Simulation summary

With harmonic transition-state theory on optB88-vdW//rev-vdW-DF2, we obtain for the reaction Al(CH3)2Cl* + ScCl3* → Al(CH3)2Cl2* + ScCl2* on Al/Sc-terminated Al3Sc(111) (remark: the same calculation in rev-vdW-DF2 missed its lab check on barriers; only an estimate, as no saddle converged) a base-10 logarithm of the per-site forward rate constant in s⁻¹ at 200 °C and unit coverages of 1.4, a base-10 logarithm of the per-site forward rate constant in s⁻¹ at 300 °C and unit coverages of 3.4, a base-10 logarithm of the per-site forward rate constant in s⁻¹ at 400 °C and unit coverages of 4.7 and a lg(k$_{rev}$/s⁻¹) at 300 °C, site-normalised, unit coverages of 11.6.

With harmonic transition-state theory on RPBE//rev-vdW-DF2, we obtain for the reaction Ti(NH)Cl4* → TiCl4* + NH* on N/Ti-terminated TiN(100) (remark: the barrier may be too low, as DFT didn't follow the whole path) a lg(k$_{fwd}$/s⁻¹) at 200 °C of -9.2, a lg(k$_{fwd}$/s⁻¹) at 300 °C of -5.4, a lg(k$_{fwd}$/s⁻¹) at 400 °C of -2.7 and a lg(k$_{rev}$/s⁻¹) at 300 °C, site-normalised, unit coverages of -2.8.

With harmonic transition-state theory on r2SCAN+rVV10//rev-vdW-DF2, we obtain for the reaction Ni(dmap)2* → Ni(CH3N(CH3)CHCH(CH3)O)(dmap)* + H* on Ni/Si-terminated NiSi(111) precovered with 2.6 Si per nm² (1.54 nm² cell, dmap: 1-dimethylamino-2-propoxide) (remark: the same calculation in rev-vdW-DF2 missed its lab check on clean surfaces' barriers; may be too fast, as any rise to the separated fragments isn't counted) a lg(k$_{fwd}$/s⁻¹) at 200 °C of -9.5, a lg(k$_{fwd}$/s⁻¹) at 300 °C of -5.6, a lg(k$_{fwd}$/s⁻¹) at 400 °C of -2.9 and a log10 of the fraction of gas-phase collisions with the surface that lead to reaction at 300 °C of -6.5.

With harmonic transition-state theory on optB88-vdW//rev-vdW-DF2, we obtain for the reaction CCHOH* → CHC* + OH* on Ru(0001) (remark: the same calculation in rev-vdW-DF2 missed its lab check on barriers) a lg(k$_{fwd}$/s⁻¹) at 200 °C of 6.7, a lg(k$_{fwd}$/s⁻¹) at 300 °C of 7.8, a lg(k$_{fwd}$/s⁻¹) at 400 °C of 8.6 and a lg(k$_{rev}$/s⁻¹) at 300 °C, site-normalised, unit coverages of 3.0.

Calculations on H abstraction from adsorbed SiH$_2$OC(CH$_3$)(CHC(CH$_3$)(O)), giving SiHOC(CH$_3$)(CHC(CH$_3$)(O))* + H*, on Co/Si-terminated CoSi(100) with harmonic transition-state theory on optB88-vdW//rev-vdW-DF2 (remark: the same calculation in rev-vdW-DF2 missed its lab check on barriers) yield a lg(k$_{fwd}$/s⁻¹) at 200 °C of 9.1, a lg(k$_{fwd}$/s⁻¹) at 300 °C of 10.0 and a lg(k$_{fwd}$/s⁻¹) at 400 °C of 10.6.

With harmonic transition-state theory on r2SCAN+rVV10//rev-vdW-DF2, we obtain for the reaction Mo(NH2)Br* → MoBr* + NH2* on Mo/N-terminated β-Mo2N(001) (remark: the same calculation in rev-vdW-DF2 missed its lab check on barriers; the program warned about an electronic state) a lg(k$_{fwd}$/s⁻¹) at 200 °C of 0.9, a lg(k$_{fwd}$/s⁻¹) at 300 °C of 3.1, a lg(k$_{fwd}$/s⁻¹) at 400 °C of 4.6 and a lg(k$_{rev}$/s⁻¹) at 300 °C, site-normalised, unit coverages of 9.3.

With harmonic transition-state theory on r2SCAN+rVV10//rev-vdW-DF2, we obtain for the step BCl* + H* → HCl* + B* on the (110) facet of Mo (remark: the same calculation in rev-vdW-DF2 missed its lab check on barriers; probably too high; only an estimate, as no saddle converged) a base-10 logarithm of the per-site forward rate constant in s⁻¹ at 200 °C and unit coverages of -8.0, a base-10 logarithm of the per-site forward rate constant in s⁻¹ at 300 °C and unit coverages of -4.0, a base-10 logarithm of the per-site forward rate constant in s⁻¹ at 400 °C and unit coverages of -1.2 and a lg(k$_{rev}$/s⁻¹) at 300 °C, site-normalised, unit coverages of 11.2.

Calculations on the reaction CH3NCH* → CH3N* + CH* on Si/Ti-terminated C54-TiSi2(131) (axes a < b < c) with harmonic transition-state theory on RPBE//rev-vdW-DF2 (remark: the surface itself rearranges) yield a lg(k$_{fwd}$/s⁻¹) at 200 °C of 0.8, a lg(k$_{fwd}$/s⁻¹) at 300 °C of 3.1, a lg(k$_{fwd}$/s⁻¹) at 400 °C of 4.7 and a lg(k$_{rev}$/s⁻¹) at 300 °C, site-normalised, unit coverages of -5.6.

Calculations on SiI$_3$N(CH$_3$)$_2$(ads) → SiI$_2$N(CH$_3$)$_2$(ads) + I(ads) on Si-terminated Mo$_3$Si(110) with harmonic transition-state theory on rev-vdW-DF2 (remark: this method missed its lab check on barriers; an adsorbate has partly split; DFT didn't follow the whole path) yield a lg(k$_{fwd}$/s⁻¹) at 200 °C of 9.5, a lg(k$_{fwd}$/s⁻¹) at 300 °C of 10.3 and a lg(k$_{fwd}$/s⁻¹) at 400 °C of 10.9.

With harmonic transition-state theory on rev-vdW-DF2, we obtain for the reaction Mo(N(CH3)2)4* → Mo(N(CH3)2)3* + N(CH3)2* on Si-terminated hexagonal MoSi2(10-11) (remark: this method missed its lab check on barriers; the saddle has no imaginary mode on a rigid slab; further bonds break past the saddle) a lg(k$_{fwd}$/s⁻¹) at 200 °C of 12.0, a lg(k$_{fwd}$/s⁻¹) at 300 °C of 12.2, a lg(k$_{fwd}$/s⁻¹) at 400 °C of 12.3, a lg(k$_{rev}$/s⁻¹) at 300 °C, site-normalised, unit coverages of -2.4 and a log10 of the fraction of gas-phase collisions with the surface that lead to reaction at 300 °C of 0.0.

Calculations on RuF4(a) → RuF3(a) + F(a) on Al-terminated RuAl(100) predosed to a coverage of 4.7 I atoms/nm² (1.07 nm² cell) with harmonic transition-state theory on optB88-vdW//rev-vdW-DF2 (remark: the same calculation in rev-vdW-DF2 missed its lab check on clean surfaces' barriers; the layer rearranges into a higher form than its reference, and a lower one may exist) yield a lg(k$_{fwd}$/s⁻¹) at 200 °C of 5.0, a lg(k$_{fwd}$/s⁻¹) at 300 °C of 6.4, a lg(k$_{fwd}$/s⁻¹) at 400 °C of 7.4 and a lg(k$_{rev}$/s⁻¹) at 300 °C, site-normalised, unit coverages of -1.8.

With harmonic transition-state theory on r2SCAN+rVV10//rev-vdW-DF2, we obtain for the reaction Pt(CH3)3(Cp)* + H* → Pt(CH3)2(Cp)* + CH4* on Si-terminated PtSi(011) (axes b < a < c) (remark: the same calculation in rev-vdW-DF2 missed its lab check on barriers) a base-10 logarithm of the per-site forward rate constant in s⁻¹ at 200 °C and unit coverages of 0.9, a base-10 logarithm of the per-site forward rate constant in s⁻¹ at 300 °C and unit coverages of 2.9, a base-10 logarithm of the per-site forward rate constant in s⁻¹ at 400 °C and unit coverages of 4.3 and a lg(k$_{rev}$/s⁻¹) at 300 °C, site-normalised, unit coverages of -15.1.